DFT results

HSE06 predicts that Sb$_{\mathrm{In}}$ (q = 0) (site 4 of 5) in SnIn$_{5}$Sb$_{3}$Te (space group P1, triclinic) (calculated in a cell of 30 atoms) has a calculated largest energy gap near the Fermi level of 0.508 eV and a calculated energy of the lowest unoccupied state relative to the highest occupied state of 0.508 eV.
r²SCAN+D3(BJ) gives MoWSSe$_{3}$ (space group P2$_{1}$/m, monoclinic) a calculated energy gap of 0.99 eV.